Formula  Space group  System  Functional  Remark  Result
near-interface Si vacancy, SiO$_{2}$ on relaxed (001) Si$_{0.25}$Ge$_{0.75}$  -  1.0 Å into the Si0.25Ge0.75 from interface 1, at a site bonded to 1 Ge + 1 O + 2 Si  hybrid DFT (HSE06)  one site in one model; its rebonding leaves an atom further out short of a bond; this method missed its lab check  isotropic Ge-73 hyperfine coupling of the atom with the most spin (charge state +1) -90.4 MHz
NiAl  No. 221  vacancy-assisted Nb migration, substituting for Ni, as a complex with a vacant Ni site  RPBE on r2SCAN geometries  not checked against measurements; an upper bound; activation energies built on it missed their lab check  migration barrier (in all three dimensions) 2.41 eV; top of the highest hop in which the guest moves (above the lowest guest-vacancy pair) 1.52 eV
polar dissociation of an isolated AlH$_{2}$(NiPr$_{2}$) molecule to AlH(NiPr$_{2}$)⁺ and H⁻ by electron impact  -  -  CCSD(T)//ωB97X-D3(BJ)  not checked against measurements  thermochemical threshold energy at 0 K 8.81 eV
4H-SiC  -  Sc-F pair (Sc$_{Si}$–F$_{i}$), 4H polytype, charge -1, spin 1/2, on the quasi-cubic site of Si, about C1 symmetry, nucleus: Si with 1 F at 1.88 Å and 4 C at 1.89 to 1.97 Å, 1.92 Å from the atom with the most spin  DD-PBE0 on HSE06 geometries  this charge is never the stable one  net spin on the atom (in its Voronoi cell) 0.001 electrons
aqueous-phase reaction of F⁻ with Si(SiH$_{3}$)(OH)$_{2}$-SiH$_{3}$ (Si cluster model) that breaks the Si-Si bond  -  associative attack at 1 molar etchant, with 2 more water molecules included explicitly  ωB97M-V/SMD//B3LYP-D4  this method missed its lab check  electronic energy of the reactant complex relative to the separated reactants -58.1 kJ/mol; electronic energy of the first transition state relative to the separated reactants (Si-F forms) -33.8 kJ/mol; electronic energy of the first intermediate relative to the separated reactants (adduct) -55.3 kJ/mol; electronic energy of the second transition state relative to the separated reactants (Si-Si breaks) -38.8 kJ/mol; electronic energy of the second intermediate relative to the separated reactants (with the bond broken and a new group on the center) -44.9 kJ/mol; electronic energy of the third transition state relative to the separated reactants (H transfer) -38.0 kJ/mol
Si dangling bond (backed by two Si and one O) near the interface of SiO2 on Si(001) under 1.5% biaxial compression  -  0.7 Å into the Si from interface 2, total charge 0, reaction: Si• + H2 → Si-H + H  LC-ωPBE  one path at one site in one model; the released atom ends up bonded, not free; the same calculation in HSE06 missed its lab check  energy of the initial state relative to the neutral dangling bond alone and H2 in the gas 0.61 eV; energy of the transition state relative to the neutral dangling bond alone and H2 in the gas 1.32 eV; energy of the final state relative to the neutral dangling bond alone and H2 in the gas 0.69 eV
reaction Sc(Me-amd)3* → Sc(Me-amd)2* + Me-amd* on Sc/Si-terminated ScSi(010) (axes c < a < b)  -  Me-amd: N,N'-dimethylacetamidinate  rev-vdW-DF2  DFT didn't follow the whole path  Sc-N distance in the transition state (breaking bond) 3.28 Å; magnitude of the transition state's imaginary frequency (rigid slab) 42 cm-1; net Bader charge on the adsorbate in the transition state -1.57 e; zero-point correction to the forward barrier -0.09 eV
gallium zinc oxide (amorphous, 1 Ga per 1 Zn)  -  O atom (bonded to 2 Ga and 1 Zn; 3.26 Å from the defect) at an O vacancy holding two H (charge +2; as one H on metal and a hydroxyl; the missing O was bonded to 2 Ga and 1 Zn; nearest metals Ga at 1.8 Å, Zn at 2.2 Å, Ga at 2.9 Å, Zn at 3.1 Å and Ga at 3.2 Å)  DFT (r2SCAN)  not checked against measurements; a learned potential made the glass; without the cell's charged background, about 0.2 eV higher per unit of positive charge; with the core hole its sign may differ  initial-state O 1s binding-energy shift (relative to its element's mean in the defect-free film) 0.32 eV; initial-state O 1s binding-energy shift (relative to the same atom without the defect) 0.12 eV